{"compound": "Ge migration along O–Si⁴⁺–O at the Si(001)/SiO2 interface (model A, site 19, Si–O–Si angles 144° and 155°)", "method": "HSE06 (CP2K, on a learned potential's structure)", "ΔE of the hop [eV]": 1.18, "migration barrier [eV]": 1.97}
{"compound": "O hopping along O-Si⁴⁺-O at a Si(110)/SiO2 interface, model G (around 18: Si-O-Si 137° and 153°) at -0.1% strain", "method": "PET-MAD (a learned potential)", "ΔE of the hop [eV]": 0.552, "migration barrier [eV]": 0.848}
{"compound": "silicon moving by the Si(0)-Si(2+)-O route at the boundary of SiO2 with (110)-oriented silicon (entry 25 of model D, Si-Si length 2.35 Å, Si-O-Si angle 134 deg)", "method": "PET-MAD (a learned potential)", "ΔE of the hop [eV]": 0.823, "migration barrier [eV]": 1.28}
{"compound": "C hopping along Si³⁺-O-Si³⁺ at a Si(110)/SiO2 interface, model H (across 38: Si-O-Si 162°)", "method": "PET-MAD (a learned potential)", "ΔE of the hop [eV]": 1.35, "migration barrier [eV]": 1.35}